Computed values

According to PBEsol, Mg2Zn2CdSe4Te in Cm (Cm order with 50% unlike pairs) has an energy difference ΔE with respect to the Cm arrangement having 47% dissimilar-atom pairs of -1.157 meV/atom.